Computed values

* AlN, Na at the Al position, charge +2, spin 1, about C3v symmetry, nucleus: Na with 4 N at 2.21 to 2.28 Å, part of the defect, 2.21 Å from the atom with the most spin: PBEsol on HSE06 geometries (remark: the ground state is unsure; may be spin-contaminated) ²³Na quadrupolar coupling constant C_Q 0.68 MHz, local spin population from Voronoi analysis 0.060 electrons